First-principles data

According to PBEsol on HSE06 geometries, a scandium-on-silicon substitution next to a vanadium-on-silicon substitution in 4H-SiC (4H polytype, charge -1, spin 1/2, on the quasi-cubic site of Si and the quasi-cubic site of Si, about C1 symmetry, nucleus: Sc with 4 C at 2.10 to 2.14 Å, part of the defect, 3.09 Å from the atom with the most spin) has a net spin on the atom (in its Voronoi cell) of -0.001 electrons.